Computed values

Q: What does AM05 give for Ag substituting for Mg (6-fold site) in Mg3Sb2 [P-3m1] (under -1.5% of biaxial strain in the (0001) plane, 1 in 27) (remark: doubtful)?
A: The M_tot per cell is 0.441 μB and the maximum site-projected spin moment is 0.042 μB.

Task: estimate the DFT-r2SCAN result for O substituting for Cl in Ca3AsCl3 [Pm-3m] (1 in 12) (remark: doubtful: the moment doesn't fit the electron count, so bands are partly filled on this k-mesh).
Answer: M_tot per cell 0.773 μB and maximum site-projected spin moment 0.073 μB